Computed values

When K2Mn2O3 (potassium manganese oxide) (space group P21/c, No. 14) is calculated with r2SCAN+U, the elastic constant (C11) is 106 GPa, the elastic constant (C12) is 49.1 GPa, the elastic constant (C13) is 37.3 GPa, the elastic constant (C22) is 114 GPa, the elastic constant (C23) is 61.9 GPa and the elastic constant (C33) is 105 GPa.
When SrHf4S8 (strontium hafnium sulfide) (space group R-3m, No. 166) is calculated with r2SCAN, the elastic constant (C11) is 132 GPa, the elastic constant (C12) is 29.2 GPa, the elastic constant (C13) is 18.7 GPa, the elastic constant (C33) is 49.6 GPa, the elastic constant (C44) is 19.2 GPa and the elastic constant (C14) is -7.3 GPa.
When intermetallic YScIn (space group P63/mmc, No. 194) is calculated with r2SCAN, the elastic constant (C11) is 120 GPa, the elastic constant (C12) is 54.1 GPa, the elastic constant (C13) is 31.5 GPa, the elastic constant (C33) is 97.7 GPa and the elastic constant (C44) is 46.7 GPa.
We ran r2SCAN+rVV10 on SbF5 (space group I4/m) and found that its elastic constant (C16) is 1.7 GPa.
When ScTaN2 (space group R3m) is calculated with r2SCAN, the elastic constant (C11) is 565 GPa, the elastic constant (C12) is 142 GPa, the elastic constant (C13) is 124 GPa, the elastic constant (C33) is 637 GPa, the elastic constant (C44) is 163 GPa and the elastic constant (C14) is -9.8 GPa.
When intermetallic Sr6IrPd (space group C2/m, No. 12) is calculated with r2SCAN+rVV10, the elastic constant (C46) is -0.1 GPa.
When In2AlMoO6 (space group R3) is calculated with r2SCAN+U, the elastic constant (C15) is -24.9 GPa.
We ran r2SCAN on Ti4AlSb (titanium aluminum antimonide) (space group C2/m, No. 12) and found that its elastic constant (C11) is 206 GPa, its elastic constant (C12) is 96.0 GPa, its elastic constant (C13) is 75.0 GPa, its elastic constant (C22) is 176 GPa, its elastic constant (C23) is 94.4 GPa and its elastic constant (C33) is 195 GPa.
We ran r2SCAN on Th3PN3 (space group R-3, No. 148) and found that its elastic constant (C11) is 188 GPa, its elastic constant (C12) is 98.6 GPa, its elastic constant (C13) is 69.2 GPa, its elastic constant (C33) is 144 GPa, its elastic constant (C44) is 62.8 GPa and its elastic constant (C14) is 0.9 GPa.
When CoInAs (cobalt indium arsenide) (space group Pmn21, No. 31) is calculated with r2SCAN, the elastic constant (C11) is 128 GPa, the elastic constant (C12) is 82.6 GPa, the elastic constant (C13) is 71.3 GPa, the elastic constant (C22) is 102 GPa, the elastic constant (C23) is 102 GPa and the elastic constant (C33) is 145 GPa.
We ran r2SCAN+rVV10 on Sb3Se4 (space group C2/m) and found that its elastic constant (C46) is 1.0 GPa.
When PtSO4 (space group P42/m, No. 84) is calculated with r2SCAN, the elastic constant (C16) is 7.4 GPa.
When yavapaiite-type BaSn(PO4)2 is calculated with r2SCAN, the elastic constant (C44) is 41.6 GPa, the elastic constant (C55) is 34.8 GPa, the elastic constant (C66) is 43.5 GPa, the elastic constant (C15) is -15.8 GPa, the elastic constant (C25) is -14.0 GPa and the elastic constant (C35) is -14.6 GPa.
We ran r2SCAN on intermetallic CePdSn (space group Pnma, No. 62) and found that its elastic constant (C11) is 117 GPa, its elastic constant (C12) is 47.0 GPa, its elastic constant (C13) is 57.6 GPa, its elastic constant (C22) is 139 GPa, its elastic constant (C23) is 79.0 GPa and its elastic constant (C33) is 124 GPa.
We ran r2SCAN+rVV10 on HgIn6Te4 (space group P-1) and found that its elastic constant (C24) is -3.2 GPa, its elastic constant (C25) is 0.3 GPa, its elastic constant (C26) is -4.0 GPa, its elastic constant (C34) is 2.6 GPa, its elastic constant (C35) is -1.6 GPa and its elastic constant (C36) is -2.4 GPa.
We ran r2SCAN+rVV10 on HfZrSe6 (space group Pm) and found that its elastic constant (C11) is 102 GPa, its elastic constant (C12) is 19.1 GPa, its elastic constant (C13) is 9.4 GPa, its elastic constant (C22) is 137 GPa, its elastic constant (C23) is 17.0 GPa and its elastic constant (C33) is 50.2 GPa.
When intermetallic Sr2MgAg3 (space group Cm, No. 8) is calculated with r2SCAN, the elastic constant (C46) is 4.9 GPa.
We ran r2SCAN+rVV10 on AgCuS6 (silver copper sulfide) (space group C2/m, No. 12) and found that its elastic constant (C44) is 4.0 GPa, its elastic constant (C55) is 12.2 GPa, its elastic constant (C66) is 12.1 GPa, its elastic constant (C15) is -2.9 GPa, its elastic constant (C25) is 2.5 GPa and its elastic constant (C35) is -3.6 GPa.
When intermetallic NiPdPtGa (space group Pmmm, No. 47) is calculated with r2SCAN, the elastic constant (C11) is 252 GPa, the elastic constant (C12) is 165 GPa, the elastic constant (C13) is 175 GPa, the elastic constant (C22) is 284 GPa, the elastic constant (C23) is 153 GPa and the elastic constant (C33) is 285 GPa.
When AgGaO(SO4) (space group C2/c, No. 15) is calculated with r2SCAN, the elastic constant (C46) is 1.6 GPa.
We ran r2SCAN+rVV10 on C12H8N2O6U (space group Cc) and found that its elastic constant (C46) is -0.3 GPa.
We ran r2SCAN on CuMoO4 (copper molybdenum oxide) (space group P-1, No. 2) and found that its elastic constant (C11) is 89.7 GPa, its elastic constant (C12) is 63.5 GPa, its elastic constant (C13) is 23.3 GPa, its elastic constant (C22) is 220 GPa, its elastic constant (C23) is 78.3 GPa and its elastic constant (C33) is 169 GPa.
We ran r2SCAN on intermetallic Ni2PdCu (space group P4/mmm, No. 123) and found that its elastic constant (C11) is 250 GPa, its elastic constant (C12) is 169 GPa, its elastic constant (C13) is 156 GPa, its elastic constant (C33) is 237 GPa, its elastic constant (C44) is 106 GPa and its elastic constant (C66) is 113 GPa.
When TbInO3 (space group P63cm) is calculated with r2SCAN, the elastic constant (C11) is 231 GPa, the elastic constant (C12) is 120 GPa, the elastic constant (C13) is 118 GPa, the elastic constant (C33) is 273 GPa and the elastic constant (C44) is 71.5 GPa.